First-principles data

Ti₃SiC₂ (titanium silicocarbide) [#194], migration of the H interstitial | r2SCAN+rVV10 on rescaled r2SCAN geometries (remark: not checked against measurements) | energy barrier to diffusion parallel to the (001) plane uncorrected for zero-point vibrations: 0.39 eV | activation energy for migration in the (001) plane including r2SCAN zero-point energy: 0.39 eV
MoP [P-6m2], O migration by the interstitial mechanism | r2SCAN meta-GGA (remark: not checked against measurements) | energy barrier to diffusion parallel to the (001) plane uncorrected for zero-point vibrations: 2.33 eV | E_m in the (001) plane (incl. ZPE): 2.32 eV
NiSi (nickel monosilicide) [#62], migration of the B interstitial | RPBE on rescaled r2SCAN geometries (remark: not checked against measurements; one hop wasn't confirmed by a DFT saddle, so a barrier may be higher) | energy barrier to diffusion parallel to the (001) plane uncorrected for zero-point vibrations: 0.95 eV | activation energy for migration in the (001) plane including r2SCAN zero-point energy: 0.94 eV
Al₃Ru₂ [#139], migration of the He interstitial | r2SCAN+rVV10 on rescaled r2SCAN geometries (remark: not checked against measurements; reaching this path from the most stable site may cost more) | energy barrier to diffusion parallel to the (001) plane uncorrected for zero-point vibrations: 0.44 eV | activation energy for migration in the (001) plane including r2SCAN zero-point energy: 0.41 eV
Al₃Ni₂ [#164], migration of the S interstitial, in its equilibrium configuration S kicks out a host Ni atom and occupies its site | PBEsol on rescaled r2SCAN geometries (remark: not checked against measurements; the lowest interstitial has a host atom off its site, which may take a high barrier to reach; in the undisturbed crystal it would dissolve less, bind to vacancies more strongly and perhaps move faster; reaching this path from the most stable site may cost more) | energy barrier to diffusion parallel to the (001) plane uncorrected for zero-point vibrations: 0.70 eV | activation energy for migration in the (001) plane including r2SCAN zero-point energy: 0.68 eV